DFT results

* Ga₂Sc₂MgO₇ [Pm, No. 6]: r2SCAN formation energy per atom -3.0 eV/atom
* Hf4Pt2In5 [P2/m]: r2SCAN average volume per atom 21 Å^3/atom
* RhLa₂ [Pnma, No. 62]: r2SCAN formation energy per atom -0.6 eV/atom
* MnCdZn14Ge16As24P8 [P1]: r2SCAN computed band-gap energy 0.8 eV
* defect chalcopyrite CdAl2S4 [I-4], (101) surface: r2SCAN (remark: may be polar) specific surface energy 0.6 J m-2
* Zr₃ON (101̄4) surface [R3̄, No. 148]: r2SCAN specific surface energy 2.0 J m-2
* ZnMg₃S₄ [Pmn2₁, No. 31]: r2SCAN B0 64 GPa
* TaCo₂₀Se₄₂ [R3̄, No. 148]: r2SCAN+rVV10 calculated density 6.81 g/cm³, formation energy with respect to competing phases 59 meV atom⁻¹, cohesive energy of the solid 3.85 eV/atom, total density of states (TDOS) at EF 0.50 per eV per atom
* Sn₄SbTe₂ (0001) surface [R3̄m, No. 166]: PBEsol WF 5.1 eV
* BiAg₂Br₂F₃ (100) surface [C2/m, No. 12]: r2SCAN specific surface energy 0.0 J m-2
* CsRb₁₁O₁₂C₁₂N₁₂ (331̄) surface [C2, No. 5]: r2SCAN specific surface energy 0.2 J m-2
* Ba₅P₃ [R3̄m, No. 166]: r2SCAN+rVV10 (remark: the magnetic order is undecided) maximum magnetic moment on an individual atom 0.04 Bohr magnetons, net magnetization 0.03 T, magnitude of the spin polarization at the Fermi level 76 %
* RhAlBr₂Cl₄ [C2/c, No. 15]: r2SCAN+rVV10 formation energy per atom -1.3 eV/atom
* Ga₃ZnMgAg₂NaS₈ [P2, No. 3]: r2SCAN formation energy per atom -0.9 eV/atom
* Ac₄O₅S [P3̄m1, No. 164]: r2SCAN+rVV10 total magnetic moment per atom 0.0 μ_B/atom
* Bi₂BaS₄ (101̄) surface [C2/c, No. 15]: r2SCAN specific surface energy 0.1 J m-2
* CaRa₂H₂O₂ [I4/mmm, No. 139], start: r²SCAN: GW (G0W0@r2SCAN) computed band-gap energy 4.8 eV
* Al₂Fe₃Si₃ (112) surface [P4̄n2, No. 118]: r2SCAN (remark: perhaps lowered by a distortion) specific surface energy 1.9 J m-2
* Mo₄Cu₂O₁₃ [P1̄, No. 2]: r2SCAN B0 41 GPa
* Al₂Ba₂Si₂O₈Te (101̄1) surface [R3̄, No. 148]: r2SCAN specific surface energy 0.8 J m-2
* ZnCdHg₂S₄ (119̄) surface [Cm, No. 8]: r2SCAN specific surface energy 0.3 J m-2
* Zr₁₅HgPb₁₆O₄₈ [P1, No. 1]: HSE06 computed band-gap energy 1.4 eV
* TcZr₃Y₁₁NaO₂₄ [P1, No. 1]: r2SCAN (remark: the magnetic order is undecided) total magnetic moment per atom 0.0 μ_B/atom
* HfPbO₄ [Cmmm, No. 65]: r2SCAN average volume per atom 13 Å^3/atom